{"formula": "Li2CaAg2As2", "sg": "No. 166", "case": "(11-20) surface plane, 11.0 Å film", "xc": "r2SCAN", "calculated band gap [eV]": 0.15}
{"formula": "Y6Rh5Ga", "sg": "No. 12", "xc": "HISS", "electronic density of states near the Fermi level (within about 0.4 eV) [states/eV per atom]": 0.408}
{"formula": "Ni2ZnSn2Pb2", "sg": "No. 8", "xc": "HSE06", "average volume per atom [Å³/atom]": 20.7}
{"formula": "MgYAl4", "sg": "No. 71", "case": "(100) surface plane, 11.2 Å film", "xc": "LDA", "electronic density of states near the Fermi level (within about 0.2 eV) [states/eV per atom]": 0.504}
{"formula": "Mo3ReS5Se3", "sg": "No. 8", "xc": "GFN1-xTB (tight binding)", "remark": "doubtful: it relaxed to a cell whose proportions differ from the given one's by over 8%", "electronic density of states near the Fermi level (within about 0.4 eV) [states/eV per atom]": 0.317}
{"formula": "AlSiO3", "sg": "P-31m", "xc": "PBEsol", "elastic tensor component C13 [GPa]": 73.43, "elastic tensor component C33 [GPa]": 239.7, "elastic tensor component C44 [GPa]": 58.95, "ν_VRH": 0.261, "polycrystalline longitudinal sound velocity [km s⁻¹]": 9.328, "transverse wave speed c_T in a polycrystalline solid [km s⁻¹]": 5.303}
{"formula": "MgMn2Cl6", "sg": "C2/m", "case": "sheet, 2 layers", "xc": "LDA", "remark": "not the ground state", "CBM depth below vacuum [eV]": 4.79}
{"formula": "KNbO3", "sg": "Pm", "case": "Al substituting for Nb, 1 in 8", "xc": "HSE06", "total spin moment m_s of the cell [Bohr magnetons]": 2, "maximum site-projected spin moment [Bohr magnetons]": 0.700}